Computed values

Formula & Symmetry & Method & Remark & Average distance from the Mn site to its 8 nearest neighbors [angstrom] \\
\hline
MnCo$_2$Se$_4$ & C2/m, No. 12 & DFT (r2SCAN) & - & 2.673 \\
Mn$_{13}$Co$_2$ & C2/m, No. 12 & DFT (r2SCAN) & doubtful & 2.653 \\